Calculated properties

| Formula | System | Method | Lowest Hirshfeld spin population on one N,N'-dimethylacetamidinato ligand | Highest Hirshfeld spin population on one N,N'-dimethylacetamidinato ligand |
|---|---|---|---|---|
| gaseous Al(OH)(Me-amd)2⁺ | doublet, cation of: bis(N,N'-dimethylacetamidinato)(hydroxo)aluminium | ωB97X-D3(BJ) | 0.00 | 0.97 |